[r2SCAN-L] Y6C2NO3 (space group C2/m), at 6 GPa: D(E) averaged from about 0.4 eV below to about 0.4 eV above EF = 0.134 states/eV per atom
[DFT (PBEsol)] V4Au2CN (space group #164): stiffness matrix element C33 = 363.8 GPa, stiffness matrix element C44 = 82.93 GPa, polycrystalline Poisson's ratio ν (Hill average) = 0.304, vL (polycrystal) = 5.715 km s⁻¹, polycrystalline transverse sound velocity = 3.034 km s⁻¹, θD from the mean sound velocity = 440.7 K
[hybrid DFT (HSE06)] magnesium antimonate (space group #12): K0 = 111 GPa
[r2SCAN+rVV10] Au2PdIn (space group I-4m2): atomic volume = 17 Å³/atom
[DFT (PBEsol)] YHfInAl (space group #99): ΔEf = -0.4 eV per atom
[DFT (PBEsol)] Rb2CdO2 (space group #139): hole conductivity effective mass (directional harmonic mean) = 1.942 m_0, polycrystalline shear modulus in the Voigt-Reuss-Hill approximation = 12.20 GPa, E_Hill = 31.98 GPa, stiffness matrix element C11 = 36.32 GPa, stiffness matrix element C12 = 16.21 GPa
[MACE-MPA-0 (machine-learned potential)] KInO2 (space group #194), +2% (11-20) biaxial strain, out-of-plane dimension fixed: lowest zone-center optical phonon frequency (negative if imaginary) = 41.48 cm^-1
[DFT (PBEsol)] MoAu2 (space group #15): atomic volume = 16 Å³/atom
[PET-OMAD-S (machine-learned potential)] CdPbSe2 (space group #26): lowest zone-center optical phonon frequency (negative if imaginary) = 14.24 cm^-1
[DFT (r2SCAN)] Be5Co (space group #216): e-ph coupling constant = 0.424, electronic MFP λe (T = 300 K) = 5.957 nm
[SevenNet-0 (machine-learned potential)] La2Ni8AlSi (space group #71): atomic volume = 15 Å³/atom
[DFT (r2SCAN)] Mg2Hg4TeSe5 (space group #8): atomic volume = 29 Å³/atom
[DFT (PBEsol)] CsRbCd2Sb2 (space group #99): ΔEf = -0.4 eV per atom
[DFT (PBEsol)] CuBiTe (space group #31): polycrystalline shear modulus in the Voigt-Reuss-Hill approximation = 21.60 GPa, E_Hill = 58.55 GPa, polycrystalline Poisson's ratio ν (Hill average) = 0.355, vL (polycrystal) = 3.264 km s⁻¹, polycrystalline transverse sound velocity = 1.547 km s⁻¹, θD from the mean sound velocity = 178.3 K
[DFT (r2SCAN)] ScAlSi2O7 (space group #5) (remark: without LO-TO splitting): maximum zone-center phonon frequency (no LO-TO splitting) = 1103 cm^-1
[SevenNet-l3i5 (machine-learned potential)] Ca3CuSn2 (space group P4/mmm) (remark: without LO-TO splitting): maximum zone-center phonon frequency (no LO-TO splitting) = 160 cm^-1
[BLYP] Sc5GaN6 (space group P2/m) (remark: doubtful: it includes the strain energy of another functional's geometry): ΔEf = -1.5 eV per atom
[rev-vdW-DF2] CaCdC4N4S4 (space group #5): calculated bandgap = 2.7 eV
[DFT (PBEsol)] Cu2InGa (space group #123), at the lattice parameters of Ir2InGa: lowest zone-center optical phonon frequency (negative if imaginary) = 73.64 cm^-1
[HISS+SOC] CsRbCa2Sb2 (space group #99), at the lattice parameters of CsRbCa2Bi2: calculated minimum direct band gap = 2.151 eV
[optB88-vdW] In2Al2PSb3 (space group #156): atomic volume = 31 Å³/atom
[DFT (LDA)] SiGeCl4 (space group #31): maximum phonon frequency at Γ (simulation cell) = 607.8 cm^-1, energy relative to the composition-weighted average of SiCl2 and GeCl2 in their Pnma forms = 1.798 meV/atom
[DFT (r2SCAN)] Ga4NAs3 (space group #38): density = 5.478 g cm⁻³, mean distance to the closest neighbouring atom = 2.213 Å, length of lattice vector a = 3.812 Å, b = 7.643 Å, lattice parameter c = 10.77 Å, average first-shell bond length around the Ga site = 2.237 Å
[MACE-MPA-0 (machine-learned potential)] Pb2SnZnTe4 (space group #6): ΔEf = -0.3 eV per atom
[r2SCAN+D3(BJ)] V3HfCN3 (space group #107): ΔEf = -1.2 eV per atom
[DFT (r2SCAN)] Sc6Sn2O (space group #225): length of lattice vector a = 8.963 Å, density = 4.826 g cm⁻³, mean distance to the closest neighbouring atom = 2.437 Å
[hybrid DFT (HSE06)] Hf4CO (space group #10): D(E) averaged from about 0.2 eV below to about 0.2 eV above EF = 0.534 states/eV per atom, polycrystalline shear modulus in the Voigt-Reuss-Hill approximation = 103.1 GPa, E_Hill = 258.0 GPa, polycrystalline Poisson's ratio ν (Hill average) = 0.251, vL (polycrystal) = 4.899 km s⁻¹, polycrystalline transverse sound velocity = 2.823 km s⁻¹
[DFT (PBEsol)] Rb4PdPtSe4 (space group #12): calculated bandgap = 0.7 eV
[DFT (PBEsol)] RbCsK3F5 (space group #8): static dielectric constant = 8
[hybrid DFT (HSE06)] SrLiAs (space group P63/mmc): θD from the mean sound velocity = 343.8 K
[DFT (r2SCAN)] HfTiB4 (space group P6/mmm): D(E) averaged from about 0.2 eV below to about 0.2 eV above EF = 0.120 states/eV per atom, polycrystalline shear modulus in the Voigt-Reuss-Hill approximation = 260.2 GPa, E_Hill = 585.0 GPa, stiffness matrix element C11 = 649.9 GPa, stiffness matrix element C12 = 59.08 GPa, stiffness matrix element C13 = 116.7 GPa
[DFT (r2SCAN)] Pd3Cd (space group #25): atomic volume = 16 Å³/atom